DD-PBE0 on HSE06 geometries gives an Al vacancy next to an O dopant on a N site in AlN (charge -1, spin 1/2, about C1 symmetry, nucleus: N with 4 Al at 1.88 to 1.90 Å, 2.9 Å from the atom with the most spin) an isotropic ¹⁴N hfcc of 3.27 MHz, a ¹⁴N anisotropic hyperfine constant b (A∥ = a + 2b) of 1.76 MHz, a CQ(¹⁴N) of -0.05 MHz and a Voronoi spin population of the atom of 0.029 electrons.
DD-PBE0 on HSE06 geometries predicts that a N vacancy next to a C dopant on a N site in sinoite (Si2N2O) (charge +3, spin 1/2, about C1 symmetry, nucleus: N with 3 Si at 1.64 to 1.76 Å, 2.88 Å from the atom with the most spin) has an isotropic ¹⁴N hfcc of 6.32 MHz, a ¹⁴N anisotropic hyperfine constant b (A∥ = a + 2b) of 1.79 MHz, a CQ(¹⁴N) of -2.15 MHz and a Voronoi spin population of the atom of 0.030 electrons.
HSE06 gives a C dopant on a N site in beta-Si3N4 in No. 176 (charge 0, spin 1/2, on the N site with 3 Si at a mean 1.73 Å, about C3h symmetry, nucleus: N with 3 Si at 1.73 to 1.74 Å, 2.88 Å from the atom with the most spin, mean of 6 alike) an isotropic ¹⁴N hfcc of 2.24 MHz, a ¹⁴N anisotropic hyperfine constant b (A∥ = a + 2b) of 0.82 MHz, a CQ(¹⁴N) of -2.29 MHz, an asymmetry of the EFG tensor of 0.11, a Voronoi spin population of the atom of 0.012 electrons and a s contribution to the site's PAW-sphere spin magnetisation of 0.001 electrons.
HSE06 predicts that Fe on Ga's site in wurtzite GaN in P63mc (charge 0, spin 5/2, about C3v symmetry, nucleus: N with 3 Ga at 1.94 to 1.95 Å and 1 Fe at 1.96 Å, 1.96 Å from the atom with the most spin, mean of 3 alike) has an isotropic ¹⁴N hfcc of 4.76 MHz, a ¹⁴N anisotropic hyperfine constant b (A∥ = a + 2b) of 1.00 MHz, a CQ(¹⁴N) of -0.79 MHz, an asymmetry of the EFG tensor of 0.05, a Voronoi spin population of the atom of 0.164 electrons and a s contribution to the site's PAW-sphere spin magnetisation of 0.009 electrons.
r²SCAN on HSE06 geometries gives a nitrogen–boron divacancy in c-BN (charge +1, spin 1/2, about Cs symmetry, nucleus: N with 3 B at 1.52 Å, with the most spin) (remark: in a test radical the isotropic part was over 25% off the all-electron value) an isotropic ¹⁴N hfcc of 66.7 MHz and a ¹⁴N anisotropic hyperfine constant b (A∥ = a + 2b) of 31.7 MHz.